Simulation summary

- diamond cubic elemental silicon [Fd-3m], defect pair of the N interstitial and a substitutional Ge dopant, q = 0, point group Cs: RPBE at r²SCAN's lattice (remark: further local modes may be missing) ⟨d(N–Si)⟩ (defect N, 3 neighbors, 64-site cell, 1 k-point) 1.762 Å